[HISS] defect complex of an oxygen vacancy and an added nitrogen atom near the a-HfO₂/a-InGaZn₄O₇ heterointerface, a-InGaZn₄O₇ side of interface 1, d = 6.7 Å (remark: one site in one model; shallow levels aren't counted; includes a wider rearrangement of the stack): most stable defect charge state with the Fermi energy at the amorphous InGaZn₄O₇ valence-band edge = 3 e, defect charge state with the Fermi level at the conduction band edge of amorphous InGaZn₄O₇ = -1 e
[DFT (r2SCAN)] an O vacancy near the interface of amorphous Al2O3 on amorphous InGaZn4O7, 5.0 Å into the amorphous InGaZn4O7 from interface 1, at a site bonded to 1 Ga + 3 Zn (remark: one site in one model; shallow levels aren't counted; includes a wider rearrangement of the stack; a lower structure may be missing): most stable defect charge state with the Fermi energy at the amorphous InGaZn₄O₇ valence-band edge = 2 e, defect charge state with the Fermi level at the conduction band edge of amorphous InGaZn₄O₇ = 0.00 e